crystal & symmetry & case & theory & calculated band gap [eV] \\
\hline
9R perovskite barium metasilicate & - & -1.2% (11$\bar{2}$0) biaxial strain & HSE12+SOC & 6.04 \\
cubic In$_8$PdNi$_3$ & Pm$\bar{3}$m & - & HSE & 0.00 \\